Formula & Space group & Method & Electron effective mass m* [mₑ] \\
\hline
cubic perovskite CaCsF$_{3}$ & Pm$\bar{3}$m & DFT-PBE & 0.45 \\